crystal; functional; remark; Eth (thermochemical, 0 K) [eV]
electron-impact ion-pair formation from gas-phase AsOF3 giving AsOF2⁺ and F⁻; B2GP-PLYP-D3(BJ)//ωB97X-D3(BJ); not checked against measurements; 11.85
gas-phase dissociative electron attachment e⁻ + Si(CH2tBu)(OMe)3 → Si(OMe)3⁻ + CH2tBu; PBE0-D3(BJ)//ωB97X-D3(BJ); not checked against measurements; 2.55